Computed values

Task: estimate the r2SCAN meta-GGA result for monoclinic Cr2Ir2CoNi [No. 6].
Answer: volume 11.9 Å³ per atom

Q: What does r2SCAN+rVV10 give for tetragonal Ba2Au3In4Ga [No. 115]?
A: The density of states within about 0.2 eV of the Fermi level is 0.514 states/eV per atom.

Q: What does DFT (PBEsol) give for monoclinic Te2SeSO8 [No. 8]?
A: The mean electron mass is 0.51 electron masses.

Task: estimate the TASK result for monoclinic perovskite BiMnO3 [No. 15] (spin polarization neglected).
Answer: density of states within about 0.4 eV of the Fermi level 1.014 states/eV per atom

Q: What does GAM give for rhombohedral CaAl2ZrO6 [No. 146]?
A: The theoretical band gap is 4.36 eV.

Task: estimate the r2SCAN meta-GGA result for ZnSnCl6 [P-3].
Answer: energy relative to the R-3 order 2.736 meV/atom

Q: What does DFT (PBEsol) give for antifluorite Mg2Ge [No. 225]?
A: The volume is 21.4 Å³ per atom.

Q: What does HSE06 hybrid DFT give for orthorhombic Sn2Te2Se [No. 36]?
A: The theoretical band gap is 0.00 eV.